First-principles data

[r2SCAN+rVV10] InSb₂Se [Cm]: average Bader volume of In = 23.2 Å3, average Bader volume of Sb = 30.3 Å3, average Bader volume of Se = 30.8 Å3
[r2SCAN] Sc₂GaAl₂ [Amm2]: nearest-neighbour bond length d(Ga–Al) = 2.55 Å, nearest-neighbour bond length d(Sc–Ga) = 2.89 Å, nearest-neighbour bond length d(Sc–Al) = 2.90 Å